DFT results

At the HSE06 ΔSCF on r2SCAN geometries level, an In atom (with a share of the trapped electrons; neighbours O at 2.15, 2.18, 2.31 and 2.35 Å; nearest metal Zn at 2.64 Å; 2.8 Å from the defect) at interstitial H (charge -1; as a hydroxyl; nearest metals Ga at 2.5 Å, In at 2.8 Å, Zn at 3.1 Å, Ga at 3.2 Å and Zn at 5.4 Å) in low-density a-InGaZnO4 model with ρ = 5.24 g·cm⁻³ (remark: not checked against measurements; a learned potential made the glass; it may ionize in a larger cell; metals trap two of the electrons, and in HSE06 such forms are almost never as stable as charge +1; includes a lasting rearrangement of the glass; without the cell's charged background, about 0.2 eV higher per unit of positive charge) shows a core-level In 3d binding-energy shift (relative to its element's mean in the defect-free film) of -0.49 eV.